Simulation summary

orthorhombic germanium(IV) selenide in Pbcn was studied in SG4 (remark: doubtful: it relaxed to a cell whose proportions differ from the given one's by over 8%), where its density of states within about 0.4 eV of the Fermi energy equals 0.193 states/eV per atom. Within DFT-LDA, fcc La in Fm-3m is found to have a density of states within about 0.4 eV of the Fermi energy of 1.600 states/eV per atom. Within rev-vdW-DF2, orthorhombic niobium(II) sulfide in Cmcm is found to have a density of states within about 0.4 eV of the Fermi energy of 0.631 states/eV per atom. NiPd3In4 in Im-3m was studied in r2SCAN meta-GGA, where its density of states within about 0.4 eV of the Fermi energy equals 0.365 states/eV per atom, its highest Gamma-point phonon wavenumber of the calculated cell equals 186.0 cm^-1 and its mixing energy relative to PdIn and NiIn in the Pm-3m structure equals 20.92 meV/atom. Within r2SCAN meta-GGA, tetragonal ZrTi3Ag2Cu2 in I4mm is found to have a density of states within about 0.4 eV of the Fermi energy of 0.577 states/eV per atom, a highest Gamma-point phonon wavenumber of the calculated cell of 285.2 cm^-1 and a mixing energy relative to Ti2AgCu and Zr2AgCu in the P4mm structure of 18.82 meV/atom. trigonal diindium sulfide in P-3m1 was studied in HSE06 hybrid DFT (remark: doubtful), where its density of states within about 0.4 eV of the Fermi energy equals 0.269 states/eV per atom. Within PBEsol+SOC, rhombohedral PtNi3 in R-3m is found to have a density of states within about 0.4 eV of the Fermi energy of 1.574 states/eV per atom, a maximum atom-resolved spin moment of 0.613 μ_B and a maximum absolute site-resolved orbital moment m_orb of 0.099 μ_B. Within r2SCAN meta-GGA, rhombohedral B4Al3Sb4As3 in R3m is found to have a density of states within about 0.4 eV of the Fermi energy of 0.095 states/eV per atom. trigonal HfV2Rh9 in P-3m1 was studied in GGA-PBEsol, where its density of states within about 0.4 eV of the Fermi energy equals 0.718 states/eV per atom, its shear modulus (VRH average) equals 155.2 GPa, its VRH-averaged elastic modulus E equals 391.3 GPa, its highest Gamma-point phonon wavenumber of the calculated cell equals 271.6 cm^-1, its mixing energy relative to VRh3 and HfRh3 in the Pm-3m structure equals 7.787 meV/atom and its νH equals 0.260. Within GGA-PBEsol, orthorhombic SrIr2Ge2 in Fmmm is found to have a density of states within about 0.4 eV of the Fermi energy of 0.292 states/eV per atom. Within HSEsol, cubic Y3LuO in Pm-3m is found to have a density of states within about 0.4 eV of the Fermi energy of 0.944 states/eV per atom and a highest Gamma-point phonon wavenumber of the calculated cell of 279.4 cm^-1. Within TASK, rhombohedral Ti2AlN in R3m is found to have a density of states within about 0.4 eV of the Fermi energy of 0.401 states/eV per atom. Hf3N in P6322 was studied in OFR2, where its density of states within about 0.4 eV of the Fermi energy equals 0.496 states/eV per atom. tetragonal Ir4PdAuZn6 in I4/mmm (+2% [001] uniaxial strain, lateral dimensions fixed) was studied in r2SCAN meta-GGA, where its density of states within about 0.4 eV of the Fermi energy equals 0.442 states/eV per atom, its strain energy per atom equals 4.366 meV/atom and its uniaxial stress (tension positive) equals 4.814 GPa. Within AM05, orthorhombic Ta5Mo in Cmmm is found to have a density of states within about 0.4 eV of the Fermi energy of 1.128 states/eV per atom. monoclinic Ba2ZnCdSn2 in C2/m was studied in SOGGA, where its density of states within about 0.4 eV of the Fermi energy equals 0.398 states/eV per atom. tetragonal Y8Si5C in I-4 (under biaxial strain of +1.2% in the (001) plane) was studied in HSEsol, where its density of states within about 0.4 eV of the Fermi energy equals 0.270 states/eV per atom, its strain energy per atom equals 3.907 meV/atom and its mean in-plane stress σ∥ (positive = tensile) equals 2.239 GPa. Within optPBE-vdW, TiNb2AlC2 in P63/mmc is found to have a density of states within about 0.4 eV of the Fermi energy of 0.321 states/eV per atom. Within TPSS, Nb5MoC3N3 in P3m1 is found to have a density of states within about 0.4 eV of the Fermi energy of 0.384 states/eV per atom. monoclinic RhTeS2 in C2/m was studied in HSE06 hybrid DFT, where its density of states within about 0.4 eV of the Fermi energy equals 0.235 states/eV per atom. HfV4Se10 in P-3m1 was studied in rVV10, where its density of states within about 0.4 eV of the Fermi energy equals 0.689 states/eV per atom, its spin polarization near the Fermi level equals 64.39 % and its maximum atom-resolved spin moment equals 1.200 μ_B. Within HSEsol, Ti3MoWAl in I4/mmm is found to have a density of states within about 0.4 eV of the Fermi energy of 0.700 states/eV per atom and a highest Gamma-point phonon wavenumber of the calculated cell of 333.3 cm^-1. Within r²SCAN-L, cubic GaP2 in Pa-3 (remark: doubtful) is found to have a density of states within about 0.4 eV of the Fermi energy of 0.426 states/eV per atom. monoclinic MgHf2N in C2/m was studied in HSE06 hybrid DFT, where its density of states within about 0.4 eV of the Fermi energy equals 0.374 states/eV per atom.